Simulation summary

PET-OMat-S (machine-learned potential) gives VFeSb [P63/mmc] a V/N of 14.8 Å³ per atom.